First-principles data

ZrNbSb (I4/mmm)
functional: DFT (r2SCAN)
theoretical band gap: 0.00 eV